Calculated properties

formula  case  functional  remark  result
a-ZrO2-coated a-Al2O3  O atom (bonded to 1 H at 1.01 Å, 1 Al at 1.82 Å and 1 Zr at 2.41 Å; bonded to the added H; 1.0 Å into the amorphous Al2O3 from the interface) at interstitial H (charge +1; 1.8 Å into the amorphous Al2O3 from the interface) in a stack  r²SCAN ΔSCF on HSE06 geometries  atoms' shifts narrowly missed their lab check; one small model of the interface; includes this model's interface dipole  O 1s XPS peak shift toward higher binding energy from the average position inside the amorphous ZrO2 before the defect is introduced 2.24 eV
hydroxylated bixbyite In2O3(111) surface with 3.4 bridging OH groups per nm²  O atom (in CHO2; bonded to C, and to In of the surface; accepting an H bond from O; one of 2 alike) of reacted HCOOH (split into CHO2 (on In) and H (on O)), θ = 0.56 nm⁻²  HSE06 ΔSCF on r²SCAN+rVV10 geometries  not checked against measurements; other products may be lower  O 1s binding energy shift relative to O bonded to C in gas-phase HCOOH -2.36 eV
amorphous In-Zn oxide (In:Zn = 1:3)  O atom (neighbours Zn at 1.93 Å (which has 4 O), Zn at 2.01 Å (5 O), In at 2.11 Å (6 O), Zn at 2.23 Å (4 O); 3.99 Å from the defect) at interstitial H (charge -1; as H on metal; nearest metals Zn at 1.5 Å, Zn at 1.8 Å, Zn at 2.1 Å, Zn at 2.7 Å and Zn at 3.1 Å)  LAK ΔSCF on r²SCAN geometries  not checked against measurements; a learned potential made the glass; usually not the lowest form at this charge; without the cell's charged background, about 0.2 eV higher per unit of positive charge  XPS chemical shift ΔEb of the O 1s level relative to its mean in the defect-free film -0.26 eV
amorphous SiO2 capacitor with W(110) electrodes and 1.8 excess O atoms per nm²  O atom (bonded to 2 Si at 1.62 to 1.65 Å with an angle of 141°; 1.9 Å from the defect's centre; 3.3 Å into the amorphous SiO2 from the electrode's outer plane) at an O vacancy (1.7 Å into the amorphous SiO2 from the electrode's outer plane) in a stack  LAK ΔSCF on r²SCAN geometries  atoms' shifts narrowly missed their lab check; one small model of the interface; the stack has a lower, rebuilt form; the shift's zero is unsure by a few tenths of an eV  O 1s BE shift (reference: mean peak position in defect-free amorphous SiO2, 3–5.5 Å from the metal) -0.68 eV
amorphous In-Ga-Zn-O (In:Ga:Zn = 1:3:2)  O atom (of a hydroxyl; neighbours Ga at 1.91 Å (which has 4 O), Ga at 1.94 Å (5 O); H at 0.997 Å; 1.0 Å from the defect) at interstitial H (charge +1; as a hydroxyl; nearest metals Ga at 2.4 Å, Ga at 2.5 Å, Ga at 2.5 Å, Zn at 2.6 Å and In at 3.1 Å)  r²SCAN ΔSCF  a learned potential made the glass; without the cell's charged background, about 0.2 eV higher per unit of positive charge  XPS chemical shift ΔEb of the O 1s level relative to its mean in the defect-free film 1.96 eV
SiO2 on relaxed Si0.75Ge0.25(001)  O atom (bonded to 2 Si at 1.61 to 1.69 Å with an angle of 116°; 3.0 Å from the defect's centre; 0.4 Å into the amorphous SiO2 from the interface) at a Ge dangling bond (backed by two Si and one Ge) (charge -1; 1.0 Å into the Si0.75Ge0.25 from the interface) in a stack  PBEsol ΔSCF on HSE06 geometries  atoms' shifts narrowly missed their lab check; one small model of the interface; the alloy is an ordered stand-in  O 1s binding energy shift with respect to the same atom without the defect -0.50 eV; initial-state term of ΔEB(O 1s) relative to the same atom in the defect-free model -0.47 eV; O 1s chemical shift due to final-state effects, relative to the same atom in the defect-free system -0.03 eV
amorphous SiO2 on amorphous InGaZnO4 (model 2)  O atom (bonded to 2 Si at 1.60 to 1.62 Å with an angle of 131°; 2.3 Å from the defect's centre; 3.8 Å into the amorphous SiO2 from the interface) at an O vacancy with added 2 F (charge 0; 5.3 Å into the amorphous SiO2 from the interface) in a stack  r²SCAN ΔSCF on HSE06 geometries  atoms' shifts narrowly missed their lab check; one small model of the interface  O 1s binding energy shift with respect to the same atom without the defect 0.34 eV
amorphous Ga-Zn mixed oxide with a molar Ga-to-Zn ratio of 2:1  O atom (neighbours Ga at 1.89 Å (which has 5 O), Ga at 1.90 Å (4 O), Zn at 2.02 Å (4 O), Zn at 2.09 Å (4 O); 3.89 Å from the defect) at an O vacancy (charge +2; the missing O was bonded to 2 Ga and 2 Zn; nearest metals Ga at 2.1 Å, Ga at 2.3 Å, Zn at 2.4 Å, Zn at 2.7 Å and Ga at 3.6 Å)  r²SCAN ΔSCF  not checked against measurements; a learned potential made the glass; without the cell's charged background, about 0.2 eV higher per unit of positive charge  XPS chemical shift ΔEb of the O 1s level relative to its mean in the defect-free film 0.12 eV
amorphous In-Zn mixed oxide with a molar In-to-Zn ratio of 1:2  O atom (neighbours Zn at 1.95 Å (which has 4 O), Zn at 1.96 Å (4 O), In at 2.09 Å (5 O), Zn at 2.14 Å (4 O)), quenched sample no. 7, free of defects  HSE06 ΔSCF on r²SCAN geometries  not checked against measurements; a learned potential made the glass  XPS chemical shift ΔEb of the O 1s level relative to its mean in the defect-free film 0.27 eV
amorphous Hf0.5Zr0.5O2 on amorphous SiO2  O atom (bonded to 3 Zr at 2.06 to 2.16 Å; 2.2 Å from the defect's centre; 5.6 Å into the amorphous Hf0.5Zr0.5O2 from the interface) at interstitial H (charge +1; 4.6 Å into the amorphous Hf0.5Zr0.5O2 from the interface) in a stack  PBEsol ΔSCF on HSE06 geometries  atoms' shifts narrowly missed their lab check; one small model of the interface  O 1s XPS peak shift toward higher binding energy from the average position inside the amorphous Hf0.5Zr0.5O2 before the defect is introduced -0.17 eV; initial-state O 1s CLS vs. the mean line of the defect-free a-Hf0.5Zr0.5O2 interior -0.07 eV; screening contribution to the O 1s binding-energy shift with respect to the average inside the a-Hf0.5Zr0.5O2 without the defect -0.10 eV
SiO2 on (1-100) 4H-SiC  O atom (bonded to 3 Si at 1.72 to 1.84 Å; 4.8 Å from the defect's centre; 5.9 Å into the amorphous SiO2 from the other interface) at an O vacancy (charge +2; 4.6 Å into the amorphous SiO2 from the interface) in a stack  HSE06 ΔSCF  atoms' shifts narrowly missed their lab check; one small model of the interface; atoms move off their sites; not converged with the cell's size  O 1s XPS peak shift toward higher binding energy from the average position inside the amorphous SiO2 before the defect is introduced 3.00 eV
amorphous In-Ga-Zn oxide (In:Ga:Zn = 2:3:1)  O atom (neighbours Ga at 1.86 Å (which has 4 O), Ga at 1.91 Å (4 O), In at 2.10 Å (5 O); 1.48 Å from the defect) at an O vacancy (charge +2; the missing O was bonded to 1 In and 2 Ga; nearest metals Ga at 1.9 Å, In at 2.0 Å, Ga at 2.2 Å, In at 2.9 Å and Ga at 3.6 Å)  r²SCAN ΔSCF  not checked against measurements; a learned potential made the glass; includes a lasting rearrangement of the glass; without the cell's charged background, about 0.2 eV higher per unit of positive charge  XPS chemical shift ΔEb of the O 1s level relative to its mean in the defect-free film 0.78 eV